## Pt3ZrTeSe7 (space group P3m1, trigonal), 2 GPa
DFT (LDA) results
electronic DOS in a window of about ±0.4 eV centered on the Fermi energy: 0.305 states/eV per atom

## Mg2GdLi (space group I4/mmm, tetragonal), using the Mg2GdAg cell parameters
PBEsol+U results
electronic DOS in a window of about ±0.4 eV centered on the Fermi energy: 0.614 states/eV per atom
largest single-site spin moment (m_max): 7.393 μ_B

## CrTaN2 (space group Cm, monoclinic)
DFT (r2SCAN) results
electronic DOS in a window of about ±0.4 eV centered on the Fermi energy: 0.119 states/eV per atom
largest single-site spin moment (m_max): 2.660 μ_B

## Sc6Co3AsP2 (space group C2, monoclinic), 2.5 GPa
DFT (r2SCAN) results
electronic DOS in a window of about ±0.4 eV centered on the Fermi energy: 0.646 states/eV per atom

## CaY3Al8 (space group R3m, rhombohedral)
DFT (r2SCAN) results
electronic DOS in a window of about ±0.4 eV centered on the Fermi energy: 0.497 states/eV per atom

## Co3Ag6Sn2Bi (space group P3m1, trigonal)
DFT (PBEsol) results
electronic DOS in a window of about ±0.4 eV centered on the Fermi energy: 0.735 states/eV per atom
spin polarization P close to the Fermi level: -32.90 %
largest single-site spin moment (m_max): 1.153 μ_B

## Pt4Se7Te (space group P3m1, trigonal)
optB88-vdW results
electronic DOS in a window of about ±0.4 eV centered on the Fermi energy: 0.291 states/eV per atom

## MnFe3N4 (space group Pmm2, orthorhombic)
DFT (r2SCAN) results
remark: doubtful: the average over energy may be far from the value at the Fermi level itself, and can even change the other way
electronic DOS in a window of about ±0.4 eV centered on the Fermi energy: 0.711 states/eV per atom

## SrCaIrAuIn4 (space group P1, triclinic), biaxially strained by +2% in the (001) plane
HSE12 results
electronic DOS in a window of about ±0.4 eV centered on the Fermi energy: 0.367 states/eV per atom

## Hf12Te3S (space group P1), +2.4% biaxial strain in the (001) plane
DFT (PBEsol) results
electronic DOS in a window of about ±0.4 eV centered on the Fermi energy: 0.700 states/eV per atom
energy difference ΔE with respect to the unstrained lattice: 16.43 meV per atom
average of the two in-plane principal stresses (tension taken as positive): 5.091 GPa

## SnMo3S2Se6 (space group P-6m2, hexagonal)
r2SCAN+rVV10 results
electronic DOS in a window of about ±0.4 eV centered on the Fermi energy: 0.189 states/eV per atom

## TiNb2AlC2 (space group P63/mmc)
DFT (LDA) results
electronic DOS in a window of about ±0.4 eV centered on the Fermi energy: 0.309 states/eV per atom

## Ta3Nb4Fe (space group P4/mmm, tetragonal), spins antiparallel between neighbouring (001) planes
DFT (PBEsol) results
electronic DOS in a window of about ±0.4 eV centered on the Fermi energy: 1.077 states/eV per atom
largest single-site spin moment (m_max): 1.031 μ_B

## Rh4CuZnGa2 (space group P4/mmm, tetragonal), P4/mmm configuration, 33% heteroatomic pairs
DFT (r2SCAN) results
electronic DOS in a window of about ±0.4 eV centered on the Fermi energy: 0.603 states/eV per atom
energy relative to the P4/mmm ordering with 100% unlike pairs: 25.93 meV per atom

## Nb3Si5C8 (space group P3m1, trigonal), 4 GPa
DFT (PBEsol) results
electronic DOS in a window of about ±0.4 eV centered on the Fermi energy: 0.350 states/eV per atom

## Pb4V3O10 (space group I4/mmm)
mBEEF results
electronic DOS in a window of about ±0.4 eV centered on the Fermi energy: 0.325 states/eV per atom
spin polarization P close to the Fermi level: 99.26 %
largest single-site spin moment (m_max): 1.151 μ_B

## TaW3S5Se3 (space group Cm, monoclinic), +2% (100) biaxial strain, out-of-plane dimension fixed
vdW-DF-cx results
electronic DOS in a window of about ±0.4 eV centered on the Fermi energy: 0.245 states/eV per atom

## AlIr2Cu21 (space group P2/m)
DFT (r2SCAN) results
electronic DOS in a window of about ±0.4 eV centered on the Fermi energy: 0.351 states/eV per atom

## NbVO4 (space group Pmc2_1, orthorhombic)
PBEsol+SOC results
electronic DOS in a window of about ±0.4 eV centered on the Fermi energy: 0.552 states/eV per atom
largest single-site spin moment (m_max): 1.598 μ_B
max. abs. orbital moment on a single atom: 0.037 μ_B

## Ti12Cu3Ni (space group I4/mmm), -1% uniaxial strain along [110]
DFT (PBEsol) results
electronic DOS in a window of about ±0.4 eV centered on the Fermi energy: 1.033 states/eV per atom
energy difference ΔE with respect to the unstrained lattice: 0.440 meV per atom
applied uniaxial stress (σ > 0 for tension): -0.957 GPa

## LaAg2AlPb (space group P4/mmm)
DFT (PBEsol) results
electronic DOS in a window of about ±0.4 eV centered on the Fermi energy: 0.462 states/eV per atom

## Sr2ZrBiO6 (space group P2_1/c, monoclinic), -0.75% [010] uniaxial strain
DFT (r2SCAN) results
electronic DOS in a window of about ±0.4 eV centered on the Fermi energy: 0.204 states/eV per atom
energy difference ΔE with respect to the unstrained lattice: 0.483 meV per atom
applied uniaxial stress (σ > 0 for tension): -1.254 GPa

## MgHf4TiNi6 (space group Imm2, orthorhombic), +1% (001) biaxial strain, out-of-plane dimension fixed
vdW-DF2 results
electronic DOS in a window of about ±0.4 eV centered on the Fermi energy: 0.820 states/eV per atom

## TiW (space group P4_2/mmc, tetragonal)
AM05 results
electronic DOS in a window of about ±0.4 eV centered on the Fermi energy: 1.341 states/eV per atom